Computed values

ωB97X-D3(BJ) gives gaseous Fe(CO)4(N2)⁺ (doublet, cation of: tetracarbonyl(dinitrogen)iron) a zero-point energy of 1.119 eV.
ωB97X-D3(BJ) gives gaseous Nb(O)HEt2⁺ (doublet, rearranged, cation of: diethylhydridooxoniobium) a zero-point energy of 3.904 eV.
ωB97X-D3(BJ) predicts that gaseous Co(NH2)(cod)⁻ (doublet, anion of: amido(1,5-cyclooctadiene)cobalt) has a zero-point energy of 5.537 eV.
ωB97X-D3(BJ) gives gaseous NbF4(NHtBu) (name: (tert-butylamido)tetrafluoroniobium) a zero-point energy of 4.029 eV.
ωB97X-D3(BJ) predicts that gaseous Zr(GeH3)(NMe2)3⁺ (doublet, cation of: tris(dimethylamido)(germyl)zirconium) has a zero-point energy of 7.385 eV.
ωB97X-D3(BJ) predicts that gaseous V(O)Et3⁺ (doublet, rearranged, cation of: triethyloxovanadium) has a zero-point energy of 5.530 eV.
ωB97X-D3(BJ) predicts that gaseous Sc(NH2)(NEtMe)2⁻ (doublet, anion of: amidobis(ethylmethylamido)scandium) has a zero-point energy of 6.586 eV.
ωB97X-D3(BJ) predicts that gaseous Y(allyl)3⁻ (doublet, anion of: tris(allyl)yttrium) has a zero-point energy of 5.489 eV.
ωB97X-D3(BJ) predicts that gaseous MnCp(CO)2(PF3) (name: dicarbonyl(cyclopentadienyl)(trifluorophosphine)manganese) has a zero-point energy of 3.142 eV.
ωB97X-D3(BJ) gives gaseous TaCl4(NiPr2)⁺ (doublet, cation of: tetrachloro(diisopropylamido)tantalum) (remark: the ion is at best metastable) a zero-point energy of 5.494 eV.
ωB97X-D3(BJ) gives gaseous La(OEt)3⁻ (doublet, anion of: triethoxolanthanum) a zero-point energy of 5.634 eV.
ωB97X-D3(BJ) gives gaseous BMe2(dmae) (name: (2-dimethylaminoethoxy)dimethylborane) a zero-point energy of 6.178 eV.
ωB97X-D3(BJ) gives gaseous SbCl3(NHMe2) (name: trichloro(dimethylamine)antimony) a zero-point energy of 2.694 eV.
ωB97X-D3(BJ) gives gaseous Pt(MeCp)HMe2 (name: hydridodimethyl(methylcyclopentadienyl)platinum) a zero-point energy of 5.328 eV.
ωB97X-D3(BJ) gives gaseous VH(NHMe)3⁺ (singlet, cation of: hydridotris(methylamido)vanadium) a zero-point energy of 4.661 eV.
ωB97X-D3(BJ) gives gaseous CrCp(OH) (name: (cyclopentadienyl)(hydroxo)chromium) a zero-point energy of 2.618 eV.
ωB97X-D3(BJ) predicts that gaseous Cr(C6H6)(CO)2⁻ (doublet, anion of: (benzene)dicarbonylchromium) has a zero-point energy of 3.196 eV.
ωB97X-D3(BJ) predicts that gaseous BCl2(hfac)⁻ (doublet, anion of: dichloro(hexafluoroacetylacetonato)borane) has a zero-point energy of 2.000 eV.
ωB97X-D3(BJ) gives gaseous V(NtBu)Cl3 (name: (tert-butylimido)trichlorovanadium) a zero-point energy of 3.597 eV.
ωB97X-D3(BJ) predicts that gaseous ScCl2(OSiMe3) (name: dichloro(trimethylsiloxo)scandium) has a zero-point energy of 3.222 eV.
ωB97X-D3(BJ) gives gaseous AlMe2(PH3)⁻ (singlet, in loosely held pieces, anion of: dimethyl(phosphine)aluminium) a zero-point energy of 2.534 eV.
ωB97X-D3(BJ) gives gaseous BMe2(NiPr2) (name: (diisopropylamino)dimethylborane) a zero-point energy of 7.529 eV.
ωB97X-D3(BJ) gives gaseous MgCp(vinyl) (name: (cyclopentadienyl)(vinyl)magnesium) a zero-point energy of 3.423 eV.